## an extra Be atom in amorphous W64B20N16, relaxed from the largest voids, mean over sites
r2SCAN results
remark: a learned potential made the glass
magnetic moment on Be at its relaxed site: 0 Bohr magnetons
dNN of Be at its relaxed site: 1.70 Å